{"compound": "monoclinic GeSi3O8", "space_group": "C2, #5", "system": "-2.4% biaxial strain in the (001) plane", "method": "DFT-r2SCAN", "longest O–neighbour distance in the first coordination sphere [angstrom]": 1.739}
{"compound": "triclinic copper tungstate", "space_group": "P-1, #2", "method": "DFT-PBE", "longest O–neighbour distance in the first coordination sphere [angstrom]": 2.037}